Computed values

Calculations on orthorhombic HfMoC [No. 69] with PET-OMat-S (machine-learned potential) (remark: without LO-TO splitting) yield a highest optical phonon frequency at Γ of 515 cm^-1.

Calculations on orthorhombic Sr2IrPtIn4 [No. 38] with vdW-DF2 yield a ΔE_f of -0.6 eV atom⁻¹.

Calculations on Al2PAs [Pmn21] with DFT-PBEsol yield a polycrystalline shear modulus in the Voigt-Reuss-Hill approximation of 42.57 GPa, a Young's modulus (Voigt–Reuss–Hill average) of 108.3 GPa, a polycrystalline Poisson's ratio ν (Hill average) of 0.272, a hardness (Vickers, empirical estimate) of 6.428 GPa and a polycrystalline longitudinal sound velocity of 6.656 km s⁻¹.

Calculations on tetragonal CsNaCdSe2 [No. 119] with DFT-r2SCAN yield a cell volume per atom of 31 A^3/atom.

Calculations on cubic MgLuCu2 [No. 225] with DFT-HSE06 yield a theoretical bandgap energy of 0.0 eV.

With DFT-PBEsol, we obtain for orthorhombic Zr3HfN2 [No. 38] a resistivity ρ at 300 K of 24 μΩ·cm.

Calculations on MgZn2F6 [P-31m] (at 8 GPa) with PBEsol+D3(BJ) yield a theoretical bandgap energy of 4.6 eV.

Calculations on cubic BaPdF6 [No. 225] with DFT-HSE06 yield a theoretical lowest direct band-gap energy E_dir of 4.610 eV, a directional harmonic mean hole mass ⟨1/m_h*⟩⁻¹ of 7.613 m₀, a polycrystalline shear modulus in the Voigt-Reuss-Hill approximation of 14.59 GPa, a Young's modulus (Voigt–Reuss–Hill average) of 39.24 GPa, an elastic stiffness constant C11 of 103.9 GPa and an elastic stiffness constant C12 of 11.19 GPa.

With DFT (LDA), we obtain for orthorhombic KTlS3 [No. 36] (shear strain of +2.25% between the [001] and [010] directions) a theoretical bandgap energy of 0.6 eV.

With r2SCAN+D3(BJ), we obtain for triclinic AlPTeSe3 [No. 1] (remark: without LO-TO splitting) a highest optical phonon frequency at Γ of 417 cm^-1.

Calculations on monoclinic NbNiPt [No. 15] with DFT-HSE06 yield a N(E) within ~0.2 eV of E_F of 0.526 states/eV per atom.

With DFT-r2SCAN, we obtain for NiCuIn4 [P4/mmm] (remark: without LO-TO splitting) a highest optical phonon frequency at Γ of 192 cm^-1.